Simulation summary

## RhAg2F8 (space group C2/m), (001) surface, 8.7 Å film
HSE06 hybrid DFT results
remark: doubtful
computed bandgap: 0.92 eV

## tetragonal HfO2 (space group #137), (101) face, 8.8 Å film
GW (G0W0@r2SCAN) results
computed bandgap: 6.65 eV
lab value: HfO2 (phase not stated): band gap = 5.6 eV (approximate, gate dielectric)

## Mo3Co3Al2 (space group R32), (10-10) surface, 10.0 Å film
HSE12s results
computed bandgap: 0.00 eV

## orthorhombic Ta6NbWC4N4 (space group #42)
N12 results
computed bandgap: 0.00 eV

## Pb4CdSTe4 (space group R-3m), (11-20) surface, 6.6 Å film
r2SCAN meta-GGA results
computed bandgap: 0.44 eV

## monoclinic Ag2HgGeS3Se (space group #8), (010) face, 11.9 Å film
HISS+SOC results
computed bandgap: 2.23 eV

## trigonal CsLiTeCl6 (space group #149)
HSE03 results
computed bandgap: 3.72 eV

## InSe, film with its surfaces parallel to the (001) planes, about 9 Å thick, with Al for the outermost In
HSE06 hybrid DFT results
computed bandgap: 0.00 eV

## orthorhombic VO2 (space group #63), (110) face, 4.7 Å film
PBEsol+SOC results
computed bandgap: 0.00 eV
lab value: bulk VO2 (P21/c): band gap = 0.6 eV

## PtTe, (101) film, about 14 Å thick, with O for the outermost Te
r2SCAN meta-GGA results
computed bandgap: 0.18 eV

## orthorhombic Ba3Ge4 (space group #71), (100) face, 6.4 Å film
HSE06 hybrid DFT results
computed bandgap: 0.00 eV

## rhombohedral CaMgSc2Zn4 (space group #166)
HSE06 hybrid DFT results
computed bandgap: 0.00 eV

## rhombohedral Mn3PtS8 (space group #166), two-dimensional (2D) nanosheet, 2 layers
HISS results
computed bandgap: 0.69 eV

## tetragonal CaAu4Cd2 (space group #139), (100) face, 10.6 Å film
HSE06 hybrid DFT results
computed bandgap: 0.00 eV

## monoclinic IrN2 (space group #14)
HSE06 hybrid DFT results
computed bandgap: 1.08 eV

## tetragonal CaRu2GeAs (space group #107), (100) face, 4.2 Å film
GGA-PBEsol results
computed bandgap: 0.00 eV

## rhombohedral La5As4Bi (space group #166), (11-20) face, 4.4 Å film
HSE06 hybrid DFT results
computed bandgap: 1.37 eV

## orthorhombic CsKMgCdSb2 (space group #25)
BEEF-vdW results
computed bandgap: 0.29 eV

## LaAuGe, film with its surfaces parallel to the (11-20) planes, about 9 Å thick (on the ordered crystal's own axes), with Cd for the outermost Au
HISS results
computed bandgap: 0.00 eV

## rhombohedral In8GaSn6 (space group #148)
r2SCAN meta-GGA results
remark: doubtful: it relaxed to a cell whose proportions differ from the given one's by over 8%
computed bandgap: 0.00 eV

## monoclinic BaCaTiSe4 (space group #11)
vdW-DF results
computed bandgap: 1.71 eV

## hexagonal ZrAuIn (space group #186)
r2SCAN+SOC results
computed bandgap: 0.00 eV

## tetragonal Pt8In (space group #139), (100) face, 4.2 Å film
GGA-PBEsol results
computed bandgap: 0.00 eV

## orthorhombic Y4CSb2 (space group #69)
mBEEF results
computed bandgap: 0.00 eV